Calculated properties

gallium tin oxide (Ga4SnO7) (space group No. 31), evaluated at temperature T = 600 K / r2SCAN meta-GGA / 50% quantile of the κ_L-weighted phonon frequency distribution for a 100 nm grain size 46 1/cm / 90% quantile of the κ_L-weighted phonon frequency distribution for a 100 nm grain size 240 1/cm
SnBa2O2Se2 (space group No. 139), evaluated at temperature T = 300 K / r2SCAN meta-GGA / 50% quantile of the κ_L-weighted phonon frequency distribution for a 100 nm grain size 61 1/cm / 90% quantile of the κ_L-weighted phonon frequency distribution for a 100 nm grain size 147 1/cm
Cr2Ag2SbS6 (space group No. 12), evaluated at temperature T = 300 K / r2SCAN meta-GGA / 50% quantile of the κ_L-weighted phonon frequency distribution for a 100 nm grain size 79 1/cm / 90% quantile of the κ_L-weighted phonon frequency distribution for a 100 nm grain size 175 1/cm
NiLa2Ba2Te2O12 (space group No. 148), evaluated at temperature T = 600 K / r2SCAN+U / 50% quantile of the κ_L-weighted phonon frequency distribution for a 100 nm grain size 53 1/cm / 90% quantile of the κ_L-weighted phonon frequency distribution for a 100 nm grain size 177 1/cm
HfNH (space group No. 216), evaluated at temperature T = 300 K / r2SCAN meta-GGA / 50% quantile of the κ_L-weighted phonon frequency distribution for a 100 nm grain size 131 1/cm / 90% quantile of the κ_L-weighted phonon frequency distribution for a 100 nm grain size 210 1/cm
silver gallium chromium sulfide (AgGaCr4S8) (space group No. 216), evaluated at temperature T = 300 K / r2SCAN meta-GGA / 50% quantile of the κ_L-weighted phonon frequency distribution for a 100 nm grain size 67 1/cm / 90% quantile of the κ_L-weighted phonon frequency distribution for a 100 nm grain size 191 1/cm
InAgTeSe (space group No. 24), evaluated at temperature T = 300 K / r2SCAN+rVV10 / 50% quantile of the κ_L-weighted phonon frequency distribution for a 100 nm grain size 31 1/cm / 90% quantile of the κ_L-weighted phonon frequency distribution for a 100 nm grain size 84 1/cm
lanthanum yttrium scandium oxide (La2YScO6) (space group No. 14), evaluated at temperature T = 300 K / r2SCAN meta-GGA / 50% quantile of the κ_L-weighted phonon frequency distribution for a 100 nm grain size 62 1/cm / 90% quantile of the κ_L-weighted phonon frequency distribution for a 100 nm grain size 233 1/cm
aluminum vanadium tungsten oxide (AlVW2O8) (space group No. 13), evaluated at temperature T = 300 K / r2SCAN+U / 50% quantile of the κ_L-weighted phonon frequency distribution for a 100 nm grain size 90 1/cm / 90% quantile of the κ_L-weighted phonon frequency distribution for a 100 nm grain size 280 1/cm
BeCdSi2As4 (space group I-4), at 300 K / r2SCAN meta-GGA / 50% quantile of the κ_L-weighted phonon frequency distribution for a 100 nm grain size 76 1/cm / 90% quantile of the κ_L-weighted phonon frequency distribution for a 100 nm grain size 164 1/cm
magnesium nickel manganese oxide (Mg6NiMnO8) (space group No. 123), evaluated at temperature T = 600 K / r2SCAN+U / 50% quantile of the κ_L-weighted phonon frequency distribution for a 100 nm grain size 153 1/cm / 90% quantile of the κ_L-weighted phonon frequency distribution for a 100 nm grain size 347 1/cm
NiGe3P4 (space group I-42m), at 600 K / r2SCAN meta-GGA / 50% quantile of the κ_L-weighted phonon frequency distribution for a 100 nm grain size 91 1/cm / 90% quantile of the κ_L-weighted phonon frequency distribution for a 100 nm grain size 151 1/cm
Ba2NbWN5 (space group Cmc21), at 600 K / r2SCAN meta-GGA / 50% quantile of the κ_L-weighted phonon frequency distribution for a 100 nm grain size 68 1/cm / 90% quantile of the κ_L-weighted phonon frequency distribution for a 100 nm grain size 335 1/cm
Fe6O7F5 (space group No. 5), evaluated at temperature T = 600 K / r2SCAN+U / 50% quantile of the κ_L-weighted phonon frequency distribution for a 100 nm grain size 88 1/cm / 90% quantile of the κ_L-weighted phonon frequency distribution for a 100 nm grain size 262 1/cm
strontium gallium phosphide (Sr3GaP3) (space group No. 64), evaluated at temperature T = 600 K / r2SCAN+rVV10 / 50% quantile of the κ_L-weighted phonon frequency distribution for a 100 nm grain size 45 1/cm / 90% quantile of the κ_L-weighted phonon frequency distribution for a 100 nm grain size 100 1/cm
calcium niobium oxide (Ca2Nb2O7) (space group No. 4), evaluated at temperature T = 300 K / r2SCAN meta-GGA / 50% quantile of the κ_L-weighted phonon frequency distribution for a 100 nm grain size 69 1/cm / 90% quantile of the κ_L-weighted phonon frequency distribution for a 100 nm grain size 270 1/cm
SbPoCl (space group P63mc), at 300 K / r2SCAN+rVV10 / 50% quantile of the κ_L-weighted phonon frequency distribution for a 100 nm grain size 40 1/cm / 90% quantile of the κ_L-weighted phonon frequency distribution for a 100 nm grain size 130 1/cm
Ba4Mn3O10 (space group Cmce), at 300 K / r2SCAN+U / 50% quantile of the κ_L-weighted phonon frequency distribution for a 100 nm grain size 74 1/cm / 90% quantile of the κ_L-weighted phonon frequency distribution for a 100 nm grain size 338 1/cm
strontium bismuth oxide (Sr2Bi2O7) (space group No. 74), evaluated at temperature T = 300 K / r2SCAN meta-GGA / 50% quantile of the κ_L-weighted phonon frequency distribution for a 100 nm grain size 57 1/cm / 90% quantile of the κ_L-weighted phonon frequency distribution for a 100 nm grain size 314 1/cm
SiTeS (space group No. 14), evaluated at temperature T = 300 K / r2SCAN+rVV10 / 50% quantile of the κ_L-weighted phonon frequency distribution for a 100 nm grain size 36 1/cm / 90% quantile of the κ_L-weighted phonon frequency distribution for a 100 nm grain size 352 1/cm
Ba3SeS2 (space group No. 164), evaluated at temperature T = 300 K / r2SCAN+rVV10 / 50% quantile of the κ_L-weighted phonon frequency distribution for a 100 nm grain size 60 1/cm / 90% quantile of the κ_L-weighted phonon frequency distribution for a 100 nm grain size 99 1/cm
nickel tantalum oxide (Ni4Ta2O9) (space group No. 165), evaluated at temperature T = 600 K / r2SCAN+U / 50% quantile of the κ_L-weighted phonon frequency distribution for a 100 nm grain size 66 1/cm / 90% quantile of the κ_L-weighted phonon frequency distribution for a 100 nm grain size 185 1/cm
magnesium cobalt fluoride (MgCoF6) (space group No. 148), evaluated at temperature T = 300 K / r2SCAN+U / 50% quantile of the κ_L-weighted phonon frequency distribution for a 100 nm grain size 82 1/cm / 90% quantile of the κ_L-weighted phonon frequency distribution for a 100 nm grain size 288 1/cm
AsP5 (space group No. 8), evaluated at temperature T = 600 K / r2SCAN+rVV10 / 50% quantile of the κ_L-weighted phonon frequency distribution for a 100 nm grain size 89 1/cm / 90% quantile of the κ_L-weighted phonon frequency distribution for a 100 nm grain size 182 1/cm